Relaxed structures from a DFT study of GeH4 adsorbed on bare GaN(10-10)

They can include metastable forms and reference structures, such as a clean host or a free molecule. Learned potentials proposed many of the starting structures, and made any amorphous part.

A slab (Ga48GeH4N48), relaxed in r2SCAN+rVV10 with the first 48 atoms held:
101
Lattice="10.8451 0 0 -4.9375 9.0948 0 0 0 26" pbc="T T F"
N 8.517 0.959 5
N 0.464 2.475 5
N 3.256 3.991 5
N 6.048 5.507 5
N -2.005 7.022 5
N 0.787 8.538 5
Ga 1.319 0.9 5.248
Ga 4.111 2.416 5.248
Ga 6.903 3.932 5.249
Ga -1.15 5.448 5.248
Ga 1.642 6.963 5.248
Ga 4.434 8.479 5.248
Ga 6.825 0.746 5.797
Ga -1.228 2.262 5.797
Ga 1.564 3.777 5.797
Ga 4.356 5.293 5.797
Ga -3.697 6.809 5.797
Ga -0.904 8.325 5.797
N 3.105 0.939 5.881
N 5.897 2.455 5.882
N -2.155 3.97 5.882
N 0.637 5.486 5.881
N 3.429 7.002 5.881
N -4.624 8.518 5.881
N 7.118 0.207 7.729
N -0.935 1.723 7.729
N 1.857 3.238 7.729
N 4.649 4.754 7.729
N -3.404 6.27 7.729
N -0.612 7.786 7.729
Ga -0.011 0.02 7.779
Ga 2.781 1.536 7.779
Ga 5.574 3.052 7.779
Ga -2.48 4.567 7.779
Ga 0.313 6.083 7.779
Ga 3.105 7.599 7.779
N 1.699 0.199 8.649
Ga 8.215 1.515 8.622
N 4.491 1.715 8.649
Ga 0.163 3.03 8.622
N 7.283 3.232 8.65
Ga 2.955 4.546 8.622
N -0.769 4.747 8.649
Ga 5.747 6.062 8.622
N 2.023 6.262 8.649
Ga -2.306 7.577 8.622
N 4.815 7.778 8.649
Ga 0.486 9.093 8.622
Ga 1.397 0.755 10.508
N 8.518 0.956 10.48
Ga 4.19 2.271 10.509
N 0.465 2.472 10.479
Ga 6.98 3.791 10.509
N 3.259 3.988 10.479
Ga -1.074 5.306 10.506
N 6.052 5.507 10.48
Ga 1.719 6.823 10.507
N -2.003 7.02 10.478
Ga 4.513 8.335 10.509
N 0.784 8.535 10.482
Ga 6.806 0.777 11.345
Ga -1.246 2.293 11.345
Ga 1.548 3.808 11.344
Ga 4.34 5.327 11.344
N 3.091 0.965 11.4
N 5.885 2.481 11.403
N -2.168 3.996 11.402
N 0.623 5.51 11.399
Ga -3.708 6.846 11.356
N 3.414 7.027 11.402
Ga -0.929 8.354 11.359
N -4.639 8.544 11.4
N 7.132 0.182 13.243
N -0.921 1.699 13.242
N 1.869 3.213 13.241
N 4.662 4.728 13.242
N -3.389 6.25 13.238
N -0.606 7.761 13.244
Ga 2.793 1.496 13.332
Ga 5.59 3.021 13.335
Ga -2.467 4.543 13.328
Ga 0.329 6.059 13.319
Ga 3.122 7.57 13.334
Ga -4.922 9.084 13.332
Ga 5.341 0.142 13.866
Ga 8.136 1.662 13.87
Ga 0.083 3.177 13.865
Ga 2.875 4.691 13.866
Ga 5.67 6.208 13.864
Ga -2.378 7.702 13.969
N 1.697 0.205 14.136
N 4.489 1.716 14.131
N 7.284 3.237 14.137
N -0.77 4.754 14.138
N 2.019 6.264 14.133
N 4.815 7.781 14.131
H -2.185 6.974 15.753
H 0.205 6.6 16.337
Ge -1.212 6.405 16.839
H -1.611 4.967 17.08
H -1.51 7.288 18.048

A slab (Ga48GeH4N48), relaxed in r2SCAN+rVV10 with the first 48 atoms held:
101
Lattice="10.8451 0 0 -4.9375 9.0948 0 0 0 26" pbc="T T F"
N 8.517 0.959 5
N 0.464 2.475 5
N 3.256 3.991 5
N 6.048 5.507 5
N -2.005 7.022 5
N 0.787 8.538 5
Ga 1.319 0.9 5.248
Ga 4.111 2.416 5.248
Ga 6.903 3.932 5.249
Ga -1.15 5.448 5.248
Ga 1.642 6.963 5.248
Ga 4.434 8.479 5.248
Ga 6.825 0.746 5.797
Ga -1.228 2.262 5.797
Ga 1.564 3.777 5.797
Ga 4.356 5.293 5.797
Ga -3.697 6.809 5.797
Ga -0.904 8.325 5.797
N 3.105 0.939 5.881
N 5.897 2.455 5.882
N -2.155 3.97 5.882
N 0.637 5.486 5.881
N 3.429 7.002 5.881
N -4.624 8.518 5.881
N 7.118 0.207 7.729
N -0.935 1.723 7.729
N 1.857 3.238 7.729
N 4.649 4.754 7.729
N -3.404 6.27 7.729
N -0.612 7.786 7.729
Ga -0.011 0.02 7.779
Ga 2.781 1.536 7.779
Ga 5.574 3.052 7.779
Ga -2.48 4.567 7.779
Ga 0.313 6.083 7.779
Ga 3.105 7.599 7.779
N 1.699 0.199 8.649
Ga 8.215 1.515 8.622
N 4.491 1.715 8.649
Ga 0.163 3.03 8.622
N 7.283 3.232 8.65
Ga 2.955 4.546 8.622
N -0.769 4.747 8.649
Ga 5.747 6.062 8.622
N 2.023 6.262 8.649
Ga -2.306 7.577 8.622
N 4.815 7.778 8.649
Ga 0.486 9.093 8.622
Ga 1.397 0.755 10.508
N 8.518 0.956 10.479
Ga 4.19 2.271 10.509
N 0.465 2.472 10.479
Ga 6.98 3.791 10.509
N 3.259 3.988 10.479
Ga -1.074 5.306 10.506
N 6.052 5.507 10.48
Ga 1.719 6.822 10.507
N -2.003 7.019 10.478
Ga 4.513 8.335 10.509
N 0.784 8.535 10.482
Ga 6.806 0.777 11.345
Ga -1.245 2.293 11.345
Ga 1.548 3.808 11.344
Ga 4.34 5.327 11.344
N 3.091 0.965 11.4
N 5.885 2.481 11.403
N -2.167 3.996 11.402
N 0.623 5.51 11.399
Ga -3.708 6.846 11.356
N 3.414 7.027 11.401
Ga -0.929 8.354 11.359
N -4.639 8.544 11.4
N 7.132 0.182 13.243
N -0.921 1.698 13.242
N 1.869 3.213 13.241
N 4.662 4.728 13.242
N -3.389 6.25 13.237
N -0.606 7.761 13.244
Ga 2.794 1.496 13.332
Ga 5.59 3.021 13.335
Ga -2.467 4.543 13.328
Ga 0.329 6.059 13.319
Ga 3.123 7.569 13.333
Ga -4.922 9.084 13.332
Ga 5.342 0.141 13.866
Ga 8.137 1.661 13.869
Ga 0.083 3.177 13.865
Ga 2.875 4.691 13.866
Ga 5.671 6.208 13.864
Ga -2.378 7.702 13.968
N 1.697 0.204 14.136
N 4.489 1.716 14.131
N 7.284 3.236 14.137
N -0.77 4.754 14.139
N 2.019 6.265 14.134
N 4.815 7.781 14.131
H -2.186 6.965 15.75
H 0.209 6.621 16.331
Ge -1.204 6.416 16.837
H -1.584 4.975 17.092
H -1.506 7.303 18.042

A slab (Ga48GeH4N48), relaxed in r2SCAN+rVV10 with the first 48 atoms held:
101
Lattice="10.8451 0 0 -4.9375 9.0948 0 0 0 26" pbc="T T F"
N 8.517 0.959 5
N 0.464 2.475 5
N 3.256 3.991 5
N 6.048 5.507 5
N -2.005 7.022 5
N 0.787 8.538 5
Ga 1.319 0.9 5.248
Ga 4.111 2.416 5.248
Ga 6.903 3.932 5.249
Ga -1.15 5.448 5.248
Ga 1.642 6.963 5.248
Ga 4.434 8.479 5.248
Ga 6.825 0.746 5.797
Ga -1.228 2.262 5.797
Ga 1.564 3.777 5.797
Ga 4.356 5.293 5.797
Ga -3.697 6.809 5.797
Ga -0.904 8.325 5.797
N 3.105 0.939 5.881
N 5.897 2.455 5.882
N -2.155 3.97 5.882
N 0.637 5.486 5.881
N 3.429 7.002 5.881
N -4.624 8.518 5.881
N 7.118 0.207 7.729
N -0.935 1.723 7.729
N 1.857 3.238 7.729
N 4.649 4.754 7.729
N -3.404 6.27 7.729
N -0.612 7.786 7.729
Ga -0.011 0.02 7.779
Ga 2.781 1.536 7.779
Ga 5.574 3.052 7.779
Ga -2.48 4.567 7.779
Ga 0.313 6.083 7.779
Ga 3.105 7.599 7.779
N 1.699 0.199 8.649
Ga 8.215 1.515 8.622
N 4.491 1.715 8.649
Ga 0.163 3.03 8.622
N 7.283 3.232 8.65
Ga 2.955 4.546 8.622
N -0.769 4.747 8.649
Ga 5.747 6.062 8.622
N 2.023 6.262 8.649
Ga -2.306 7.577 8.622
N 4.815 7.778 8.649
Ga 0.486 9.093 8.622
Ga 1.395 0.759 10.506
N 8.521 0.961 10.481
Ga 4.187 2.276 10.507
N 0.466 2.473 10.479
Ga 6.982 3.788 10.51
N 3.253 3.989 10.482
Ga -1.071 5.303 10.509
N 6.049 5.504 10.48
Ga 1.721 6.819 10.509
N -2.003 7.02 10.48
Ga 4.511 8.339 10.508
N 0.79 8.536 10.48
Ga 6.809 0.78 11.344
Ga 4.337 5.326 11.345
Ga -3.715 6.841 11.345
Ga -0.921 8.357 11.344
N 3.091 0.964 11.4
Ga -1.24 2.299 11.357
N 5.882 2.481 11.402
Ga 1.54 3.808 11.359
N -2.17 3.998 11.4
N 0.623 5.513 11.4
N 3.416 7.03 11.403
N -4.637 8.544 11.402
N 7.131 0.182 13.242
N -0.921 1.704 13.24
N 1.864 3.216 13.244
N 4.663 4.731 13.243
N -3.39 6.248 13.242
N -0.6 7.762 13.241
Ga 2.797 1.514 13.32
Ga 5.59 3.023 13.334
Ga -2.454 4.538 13.332
Ga 0.325 6.045 13.332
Ga 3.121 7.57 13.336
Ga 5.908 9.091 13.326
Ga 5.344 0.145 13.867
Ga 8.139 1.663 13.865
Ga 2.873 4.691 13.866
Ga 5.667 6.21 13.87
Ga -2.386 7.726 13.864
Ga 0.091 3.157 13.968
N 1.697 0.208 14.137
N 4.487 1.719 14.135
N 7.283 3.236 14.131
N -0.773 4.754 14.135
N 2.02 6.266 14.132
N 4.816 7.785 14.138
H 0.336 2.462 15.749
H 2.638 1.855 16.478
Ge 1.178 1.749 16.862
H 0.647 0.339 16.986
H 0.853 2.582 18.1

A slab (Ga48GeH4N48), relaxed in r2SCAN+rVV10 with the first 48 atoms held:
101
Lattice="10.8451 0 0 -4.9375 9.0948 0 0 0 26" pbc="T T F"
N 8.517 0.959 5
N 0.464 2.475 5
N 3.256 3.991 5
N 6.048 5.507 5
N -2.005 7.022 5
N 0.787 8.538 5
Ga 1.319 0.9 5.248
Ga 4.111 2.416 5.248
Ga 6.903 3.932 5.249
Ga -1.15 5.448 5.248
Ga 1.642 6.963 5.248
Ga 4.434 8.479 5.248
Ga 6.825 0.746 5.797
Ga -1.228 2.262 5.797
Ga 1.564 3.777 5.797
Ga 4.356 5.293 5.797
Ga -3.697 6.809 5.797
Ga -0.904 8.325 5.797
N 3.105 0.939 5.881
N 5.897 2.455 5.882
N -2.155 3.97 5.882
N 0.637 5.486 5.881
N 3.429 7.002 5.881
N -4.624 8.518 5.881
N 7.118 0.207 7.729
N -0.935 1.723 7.729
N 1.857 3.238 7.729
N 4.649 4.754 7.729
N -3.404 6.27 7.729
N -0.612 7.786 7.729
Ga -0.011 0.02 7.779
Ga 2.781 1.536 7.779
Ga 5.574 3.052 7.779
Ga -2.48 4.567 7.779
Ga 0.313 6.083 7.779
Ga 3.105 7.599 7.779
N 1.699 0.199 8.649
Ga 8.215 1.515 8.622
N 4.491 1.715 8.649
Ga 0.163 3.03 8.622
N 7.283 3.232 8.65
Ga 2.955 4.546 8.622
N -0.769 4.747 8.649
Ga 5.747 6.062 8.622
N 2.023 6.262 8.649
Ga -2.306 7.577 8.622
N 4.815 7.778 8.649
Ga 0.486 9.093 8.622
Ga 1.397 0.755 10.508
N 8.518 0.956 10.479
Ga 4.19 2.271 10.509
N 0.465 2.472 10.479
Ga 6.98 3.791 10.509
N 3.259 3.988 10.479
Ga -1.074 5.306 10.506
N 6.052 5.507 10.48
Ga 1.719 6.823 10.507
N -2.003 7.02 10.478
Ga 4.513 8.335 10.509
N 0.784 8.535 10.482
Ga 6.806 0.778 11.345
Ga -1.246 2.293 11.345
Ga 1.548 3.808 11.344
Ga 4.34 5.327 11.344
N 3.091 0.965 11.4
N 5.885 2.481 11.403
N -2.168 3.996 11.402
N 0.623 5.51 11.399
Ga -3.708 6.846 11.356
N 3.414 7.027 11.402
Ga -0.929 8.354 11.359
N -4.639 8.544 11.4
N 7.132 0.182 13.243
N -0.921 1.699 13.242
N 1.869 3.213 13.241
N 4.662 4.728 13.242
N -3.389 6.25 13.238
N -0.606 7.761 13.244
Ga 2.793 1.496 13.332
Ga 5.59 3.021 13.335
Ga -2.467 4.543 13.328
Ga 0.329 6.059 13.318
Ga 3.122 7.57 13.334
Ga -4.922 9.084 13.332
Ga 5.342 0.142 13.866
Ga 8.137 1.662 13.869
Ga 0.083 3.177 13.865
Ga 2.875 4.691 13.866
Ga 5.67 6.208 13.864
Ga -2.378 7.702 13.968
N 1.697 0.205 14.136
N 4.489 1.716 14.131
N 7.284 3.237 14.137
N -0.77 4.754 14.139
N 2.019 6.265 14.134
N 4.815 7.782 14.131
H -2.178 6.973 15.75
H 0.209 6.591 16.341
Ge -1.209 6.401 16.839
H -1.613 4.964 17.082
H -1.506 7.284 18.048

A slab (Ga48GeH4N48), relaxed in r2SCAN+rVV10 with the first 48 atoms held:
101
Lattice="10.8451 0 0 -4.9375 9.0948 0 0 0 26" pbc="T T F"
N 8.517 0.959 5
N 0.464 2.475 5
N 3.256 3.991 5
N 6.048 5.507 5
N -2.005 7.022 5
N 0.787 8.538 5
Ga 1.319 0.9 5.248
Ga 4.111 2.416 5.248
Ga 6.903 3.932 5.249
Ga -1.15 5.448 5.248
Ga 1.642 6.963 5.248
Ga 4.434 8.479 5.248
Ga 6.825 0.746 5.797
Ga -1.228 2.262 5.797
Ga 1.564 3.777 5.797
Ga 4.356 5.293 5.797
Ga -3.697 6.809 5.797
Ga -0.904 8.325 5.797
N 3.105 0.939 5.881
N 5.897 2.455 5.882
N -2.155 3.97 5.882
N 0.637 5.486 5.881
N 3.429 7.002 5.881
N -4.624 8.518 5.881
N 7.118 0.207 7.729
N -0.935 1.723 7.729
N 1.857 3.238 7.729
N 4.649 4.754 7.729
N -3.404 6.27 7.729
N -0.612 7.786 7.729
Ga -0.011 0.02 7.779
Ga 2.781 1.536 7.779
Ga 5.574 3.052 7.779
Ga -2.48 4.567 7.779
Ga 0.313 6.083 7.779
Ga 3.105 7.599 7.779
N 1.699 0.199 8.649
Ga 8.215 1.515 8.622
N 4.491 1.715 8.649
Ga 0.163 3.03 8.622
N 7.283 3.232 8.65
Ga 2.955 4.546 8.622
N -0.769 4.747 8.649
Ga 5.747 6.062 8.622
N 2.023 6.262 8.649
Ga -2.306 7.577 8.622
N 4.815 7.778 8.649
Ga 0.486 9.093 8.622
Ga 1.392 0.765 10.488
N 8.521 0.958 10.481
Ga 4.191 2.273 10.502
N 0.463 2.476 10.478
Ga 6.977 3.795 10.51
N 3.255 3.987 10.481
Ga -1.073 5.306 10.508
N 6.055 5.516 10.485
Ga 1.717 6.826 10.509
N -2.002 7.018 10.471
Ga 4.511 8.335 10.502
N 0.776 8.537 10.485
Ga 6.805 0.775 11.343
Ga 4.343 5.327 11.343
N 3.082 0.95 11.391
Ga -1.248 2.307 11.351
N 5.879 2.479 11.403
Ga 1.537 3.819 11.351
N 8.67 4.002 11.401
N 0.621 5.52 11.401
Ga -3.682 6.835 11.384
N 3.418 7.031 11.403
Ga -0.934 8.326 11.384
N -4.621 8.543 11.391
N 7.131 0.182 13.244
Ga 2.833 1.524 13.243
N -0.918 1.694 13.229
N 1.871 3.209 13.229
N 4.662 4.73 13.244
Ga 5.879 9.065 13.244
Ga 5.588 3.02 13.336
Ga -2.463 4.556 13.337
Ga 0.313 6.063 13.337
N -3.374 6.287 13.253
Ga 3.123 7.57 13.336
N -0.642 7.77 13.253
Ga 5.338 0.123 13.863
Ga 8.138 1.666 13.86
Ga 2.87 4.694 13.86
Ga 5.689 6.201 13.863
Ga 0.096 3.153 13.951
N 4.481 1.706 14.128
N 7.282 3.237 14.126
N -0.766 4.74 14.122
N 2.018 6.267 14.126
N 4.829 7.782 14.128
N 1.685 0.226 14.155
Ga -2.297 7.56 14.277
H 0.589 2.237 15.665
H -2.123 7.239 15.789
Ge 1.349 0.848 15.87
H 2.622 1.197 16.62
H -4.567 9.061 16.626
